Computed values

| Formula | System | Method | Remark | Result |
|---|---|---|---|---|
| gold–mercury neutral-atom pair in isolation | lowest-lying state found, measured from the free-atom dissociation limit | scalar-relativistic LDA | not checked against measurements | two-body interaction energy at 0.45 Å separation 8210.9 eV; two-body interaction energy at 0.5 Å separation 5702.0 eV; two-body interaction energy at 0.6 Å separation 2979.3 eV; two-body interaction energy at 0.7 Å separation 1675.2 eV; two-body interaction energy at 0.8 Å separation 983.1 eV; two-body interaction energy at 0.9 Å separation 597.5 eV |
| hydrogen–cobalt neutral-atom pair in isolation | lowest-lying state found, measured from the free-atom dissociation limit | scalar-relativistic LDA | not checked against measurements | two-body interaction energy at 0.6 Å separation 30.50 eV; two-body interaction energy at 0.7 Å separation 16.20 eV; two-body interaction energy at 0.8 Å separation 8.148 eV; two-body interaction energy at 0.9 Å separation 3.417 eV; two-body interaction energy at 1 Å separation 0.462 eV; two-body interaction energy at 1.1 Å separation -1.313 eV |
| sodium–lanthanum neutral-atom pair in isolation | lowest-lying state found, measured from the free-atom dissociation limit | scalar-relativistic r2SCAN | not checked against measurements; r2SCAN's free La atom has a configuration that isn't the lowest in CCSD(T) | two-body interaction energy at 2.6 Å separation 0.131 eV; two-body interaction energy at 2.8 Å separation -0.190 eV |
| vanadium–silver neutral-atom pair in isolation | lowest-lying state found, measured from the free-atom dissociation limit | scalar-relativistic PBE0 | not checked against measurements | two-body interaction energy at 0.6 Å separation 1005.0 eV; two-body interaction energy at 0.7 Å separation 559.3 eV; two-body interaction energy at 0.8 Å separation 325.9 eV; two-body interaction energy at 0.9 Å separation 198.7 eV; two-body interaction energy at 1 Å separation 125.0 eV; two-body interaction energy at 1.1 Å separation 80.01 eV |
| an isolated pair of neutral Li and Mg atoms | lowest electronic state found, relative to the separate atoms | scalar-relativistic ωB97M-V | not checked against measurements | two-body interaction energy at 0.6 Å separation 85.84 eV; two-body interaction energy at 0.7 Å separation 52.82 eV; two-body interaction energy at 0.8 Å separation 33.80 eV; two-body interaction energy at 0.9 Å separation 22.67 eV; two-body interaction energy at 1 Å separation 15.99 eV; two-body interaction energy at 1.1 Å separation 11.82 eV |
| palladium–xenon neutral-atom pair in isolation | lowest-lying state found, measured from the free-atom dissociation limit | scalar-relativistic ωB97M-V | not checked against measurements | two-body interaction energy at 2.4 Å separation -0.196 eV |
| lithium–thallium neutral-atom pair in isolation | lowest-lying state found, measured from the free-atom dissociation limit | scalar-relativistic Hartree-Fock | not checked against measurements; lacks spin-orbit coupling, which matters here | two-body interaction energy at 1.3 Å separation 13.39 eV; two-body interaction energy at 1.4 Å separation 9.458 eV; two-body interaction energy at 1.5 Å separation 6.733 eV; two-body interaction energy at 1.6 Å separation 4.820 eV; two-body interaction energy at 1.8 Å separation 2.515 eV; two-body interaction energy at 2 Å separation 1.234 eV |
| krypton–technetium neutral-atom pair in isolation | lowest-lying state found, measured from the free-atom dissociation limit | scalar-relativistic CCSD(T) | not checked against measurements; less sure, as one determinant describes the pair poorly | two-body interaction energy at 2 Å separation 4.102 eV |
| neon–chlorine neutral-atom pair in isolation | lowest-lying state found, measured from the free-atom dissociation limit | scalar-relativistic MP2 | not checked against measurements | two-body interaction energy at 0.45 Å separation 624.0 eV; two-body interaction energy at 0.5 Å separation 480.2 eV; two-body interaction energy at 0.6 Å separation 271.4 eV; two-body interaction energy at 0.7 Å separation 155.0 eV; two-body interaction energy at 0.8 Å separation 92.07 eV; two-body interaction energy at 0.9 Å separation 57.09 eV |
| fluorine–rubidium neutral-atom pair in isolation | lowest-lying state found, measured from the free-atom dissociation limit | scalar-relativistic CCSD(T) | not checked against measurements | two-body interaction energy at 1 Å separation 50.06 eV; two-body interaction energy at 1.1 Å separation 30.88 eV; two-body interaction energy at 1.2 Å separation 19.27 eV; two-body interaction energy at 1.3 Å separation 11.76 eV; two-body interaction energy at 1.4 Å separation 6.545 eV; two-body interaction energy at 1.5 Å separation 2.780 eV |
| an isolated pair of neutral Ag and Tl atoms | lowest electronic state found, relative to the separate atoms | scalar-relativistic PBE0 | not checked against measurements | two-body interaction energy at 0.9 Å separation 500.8 eV; two-body interaction energy at 1 Å separation 320.5 eV; two-body interaction energy at 1.1 Å separation 207.9 eV |
| oxygen–iodine neutral-atom pair in isolation | lowest-lying state found, measured from the free-atom dissociation limit | scalar-relativistic LDA | not checked against measurements | two-body interaction energy at 0.5 Å separation 847.6 eV; two-body interaction energy at 0.6 Å separation 478.2 eV; two-body interaction energy at 0.7 Å separation 286.8 eV; two-body interaction energy at 0.8 Å separation 179.4 eV; two-body interaction energy at 0.9 Å separation 112.8 eV; two-body interaction energy at 1 Å separation 67.68 eV |
| an isolated pair of neutral Zr and Mo atoms | lowest electronic state found, relative to the separate atoms | scalar-relativistic Hartree-Fock | not checked against measurements | two-body interaction energy at 0.3 Å separation 10180.0 eV; two-body interaction energy at 0.35 Å separation 6878.1 eV; two-body interaction energy at 0.4 Å separation 4907.1 eV; two-body interaction energy at 0.45 Å separation 3455.2 eV; two-body interaction energy at 0.5 Å separation 2474.6 eV; two-body interaction energy at 0.6 Å separation 1381.0 eV |
| calcium–arsenic neutral-atom pair in isolation | lowest-lying state found, measured from the free-atom dissociation limit | scalar-relativistic MP2 | not checked against measurements; less sure, as one determinant describes the pair poorly | two-body interaction energy at 2.4 Å separation -0.116 eV |
| oxygen–gallium neutral-atom pair in isolation | lowest-lying state found, measured from the free-atom dissociation limit | scalar-relativistic Hartree-Fock | not checked against measurements | two-body interaction energy at 1.5 Å separation -0.435 eV |
| strontium–osmium neutral-atom pair in isolation | lowest-lying state found, measured from the free-atom dissociation limit | scalar-relativistic ωB97M-V | not checked against measurements; lacks spin-orbit coupling, which matters here | two-body interaction energy at 1.8 Å separation 4.234 eV; two-body interaction energy at 2 Å separation 1.050 eV; two-body interaction energy at 2.2 Å separation -0.009 eV |
| nitrogen–aluminum neutral-atom pair in isolation | lowest-lying state found, measured from the free-atom dissociation limit | scalar-relativistic Hartree-Fock | not checked against measurements | two-body interaction energy at 0.3 Å separation 985.7 eV; two-body interaction energy at 0.35 Å separation 684.7 eV; two-body interaction energy at 0.4 Å separation 484.6 eV; two-body interaction energy at 0.45 Å separation 349.7 eV; two-body interaction energy at 0.5 Å separation 257.4 eV; two-body interaction energy at 0.6 Å separation 148.1 eV |
| an isolated pair of neutral Ag and Re atoms | lowest electronic state found, relative to the separate atoms | scalar-relativistic Hartree-Fock | not checked against measurements; lacks spin-orbit coupling, which matters here | two-body interaction energy at 1.8 Å separation 10.29 eV; two-body interaction energy at 2 Å separation 4.565 eV; two-body interaction energy at 2.2 Å separation 1.848 eV; two-body interaction energy at 2.4 Å separation 0.552 eV |
| sodium–silver neutral-atom pair in isolation | lowest-lying state found, measured from the free-atom dissociation limit | scalar-relativistic r2SCAN | not checked against measurements | two-body interaction energy at 0.2 Å separation 9481.2 eV; two-body interaction energy at 0.25 Å separation 5823.2 eV; two-body interaction energy at 0.3 Å separation 3816.2 eV; two-body interaction energy at 0.35 Å separation 2648.0 eV; two-body interaction energy at 0.4 Å separation 1906.1 eV; two-body interaction energy at 0.45 Å separation 1381.7 eV |
| phosphorus–bromine neutral-atom pair in isolation | lowest-lying state found, measured from the free-atom dissociation limit | scalar-relativistic Hartree-Fock | not checked against measurements | two-body interaction energy at 1.8 Å separation 0.745 eV; two-body interaction energy at 2 Å separation -1.087 eV |
| scandium–arsenic neutral-atom pair in isolation | lowest-lying state found, measured from the free-atom dissociation limit | scalar-relativistic LDA | not checked against measurements | two-body interaction energy at 0.25 Å separation 7572.0 eV; two-body interaction energy at 0.3 Å separation 4913.3 eV; two-body interaction energy at 0.35 Å separation 3375.1 eV; two-body interaction energy at 0.4 Å separation 2417.2 eV; two-body interaction energy at 0.45 Å separation 1713.6 eV; two-body interaction energy at 0.5 Å separation 1222.1 eV |
| carbon–platinum neutral-atom pair in isolation | lowest-lying state found, measured from the free-atom dissociation limit | scalar-relativistic CCSD(T) | not checked against measurements; lacks spin-orbit coupling, which matters here | two-body interaction energy at 1.4 Å separation -3.707 eV; two-body interaction energy at 1.5 Å separation -5.726 eV |
| lutetium–platinum neutral-atom pair in isolation | lowest-lying state found, measured from the free-atom dissociation limit | scalar-relativistic LDA | not checked against measurements | two-body interaction energy at 0.45 Å separation 7324.8 eV; two-body interaction energy at 0.5 Å separation 5148.6 eV; two-body interaction energy at 0.6 Å separation 2601.5 eV; two-body interaction energy at 0.7 Å separation 1406.6 eV; two-body interaction energy at 0.8 Å separation 794.6 eV; two-body interaction energy at 0.9 Å separation 460.5 eV |
| helium–neon neutral-atom pair in isolation | lowest-lying state found, measured from the free-atom dissociation limit | scalar-relativistic r2SCAN | this method missed its lab check on noble gases' repulsion below 80 eV | two-body interaction energy at 1.2 Å separation 4.502 eV; two-body interaction energy at 1.3 Å separation 2.944 eV; two-body interaction energy at 1.4 Å separation 1.916 eV; two-body interaction energy at 1.5 Å separation 1.242 eV; two-body interaction energy at 1.6 Å separation 0.801 eV; two-body interaction energy at 1.8 Å separation 0.329 eV |
| an isolated pair of neutral Mg and S atoms | lowest electronic state found, relative to the separate atoms | scalar-relativistic PBE0 | not checked against measurements | two-body interaction energy at 1.5 Å separation 5.653 eV; two-body interaction energy at 1.6 Å separation 2.611 eV; two-body interaction energy at 1.8 Å separation -0.769 eV; two-body interaction energy at 2 Å separation -1.970 eV |
| argon–tantalum neutral-atom pair in isolation | lowest-lying state found, measured from the free-atom dissociation limit | scalar-relativistic Hartree-Fock | not checked against measurements | two-body interaction energy at 0.3 Å separation 7629.7 eV; two-body interaction energy at 0.35 Å separation 5093.9 eV; two-body interaction energy at 0.4 Å separation 3519.2 eV; two-body interaction energy at 0.45 Å separation 2471.4 eV; two-body interaction energy at 0.5 Å separation 1768.9 eV; two-body interaction energy at 0.6 Å separation 973.4 eV |
| germanium–silver neutral-atom pair in isolation | lowest-lying state found, measured from the free-atom dissociation limit | scalar-relativistic LDA | not checked against measurements | two-body interaction energy at 2.2 Å separation -2.461 eV |
| silicon–gold neutral-atom pair in isolation | lowest-lying state found, measured from the free-atom dissociation limit | scalar-relativistic CCSD(T) | not checked against measurements | two-body interaction energy at 1.8 Å separation -0.364 eV; two-body interaction energy at 2 Å separation -2.429 eV |
| carbon–tungsten neutral-atom pair in isolation | lowest-lying state found, measured from the free-atom dissociation limit | scalar-relativistic r2SCAN | not checked against measurements; lacks spin-orbit coupling, which matters here | two-body interaction energy at 0.8 Å separation 122.9 eV; two-body interaction energy at 0.9 Å separation 69.87 eV; two-body interaction energy at 1 Å separation 39.12 eV; two-body interaction energy at 1.1 Å separation 20.71 eV; two-body interaction energy at 1.2 Å separation 9.462 eV; two-body interaction energy at 1.3 Å separation 2.560 eV |
| an isolated pair of neutral Sb atoms | lowest electronic state found, relative to the separate atoms | scalar-relativistic CCSD(T) | not checked against measurements | two-body interaction energy at 1.5 Å separation 35.75 eV; two-body interaction energy at 1.6 Å separation 23.18 eV; two-body interaction energy at 1.8 Å separation 8.453 eV; two-body interaction energy at 2 Å separation 1.453 eV; two-body interaction energy at 2.2 Å separation -1.597 eV; two-body interaction energy at 2.4 Å separation -2.620 eV |
| sulfur–arsenic neutral-atom pair in isolation | lowest-lying state found, measured from the free-atom dissociation limit | scalar-relativistic CCSD(T) | not checked against measurements | two-body interaction energy at 0.9 Å separation 134.1 eV; two-body interaction energy at 1 Å separation 88.42 eV; two-body interaction energy at 1.1 Å separation 57.66 eV; two-body interaction energy at 1.2 Å separation 36.32 eV; two-body interaction energy at 1.3 Å separation 21.62 eV; two-body interaction energy at 1.4 Å separation 11.74 eV |
| rhodium–hafnium neutral-atom pair in isolation | lowest-lying state found, measured from the free-atom dissociation limit | scalar-relativistic LDA | not checked against measurements | two-body interaction energy at 0.35 Å separation 10726.8 eV; two-body interaction energy at 0.4 Å separation 7324.0 eV; two-body interaction energy at 0.45 Å separation 5093.0 eV; two-body interaction energy at 0.5 Å separation 3569.9 eV; two-body interaction energy at 0.6 Å separation 1885.2 eV; two-body interaction energy at 0.7 Å separation 1065.6 eV |